Calculated properties

YNi5Sb3 (Cmcm)
functional: DFT-r2SCAN
electronic density of states N(EF) with SO coupling: 0.57 per eV per atom

Sc4HfN4 (I4/m)
functional: DFT-r2SCAN
real part of the dielectric function at 633 nm: -3.4
optical dielectric constant (imaginary part, 633 nm): 8.2

Ti3Fe2Ru (P4/mmm)
functional: DFT-r2SCAN
logarithmic volume derivative of the magnetic moment: 9.28
B: 164 GPa

PtGaCrO6 (P42nm)
functional: DFT-r2SCAN
C11: 293 GPa
C12: 228 GPa
C13: 167 GPa
C33: 490 GPa
C44: 118 GPa
C66: 213 GPa

SrAg2(CO3)2 (P-3)
functional: DFT-HSE06
computed minimum direct band gap: 4.80 eV
computed Eg^SOC: 3.99 eV

MgAg2Sb (P4/mmm)
functional: DFT-r2SCAN
enthalpy of formation: -0.1 eV/atom

MoPt3 (P4/mmm)
functional: DFT-r2SCAN
electronic density of states N(EF) with SO coupling: 0.75 per eV per atom

MgMnSnO4 (Imma)
functional: r2SCAN+U
K/μ: 2.38
vl: 6.62 km s⁻¹
transverse sound velocity: 3.43 km s⁻¹
average elastic wave velocity vm: 3.84 km s⁻¹
ΘD: 499 K
amorphous limit of the lattice thermal conductivity: 1.4 W/mK

KMnBr3 (Pnma)
functional: r2SCAN+U+rVV10
splitting between the top valence band and the next same-spin band: 0.06 eV

Ba3Ag2Zn2P4 (P-3m1)
functional: r2SCAN+rVV10
imaginary part of the interband dielectric function at 3 eV: 11
imaginary part of the interband dielectric function at 5 eV: 10

CsCu3Zn2Ti2O10Cl (P-3m1)
functional: DFT-r2SCAN
magnetic moment per atom: 0.0 μB/atom

LiScTeSe (P3m1)
functional: r2SCAN+rVV10
energy offset between the first and second valence bands: 0.00 eV

CaSc2S4 (Cmcm)
functional: DFT-r2SCAN
average electron effective mass: 0.65 m0

C8H22Br2Si3 (C2/c)
functional: r2SCAN+rVV10
mean Bader effective charge QB of Si: 1.94 e
mean Bader effective charge QB of C: -0.77 e
mean Bader effective charge QB of H: 0.03 e
mean Bader effective charge QB of Br: -0.19 e

Tl3Sc2CrTe6 (C2/m)
functional: r2SCAN+rVV10
mean Bader effective charge QB of Tl: 0.48 e
mean Bader effective charge QB of Sc: 1.69 e
mean Bader effective charge QB of Cr: 1.06 e
mean Bader effective charge QB of Te: -0.98 e

MnTa2S5 (Cmcm)
functional: r2SCAN+rVV10
electronic density of states N(EF) with SO coupling: 0.18 per eV per atom
cohesive energy with SOC: 5.37 eV/atom